First-principles data

According to DFT-HSE06, NpCrTl$_2$Se$_4$ [P2/m] has a theoretical band gap of 0.00 eV.